Within PBEsol0, ordered CdSe₀.₅Te₀.₅ [P-4m2] is found to have a computed band gap of 1.97 eV.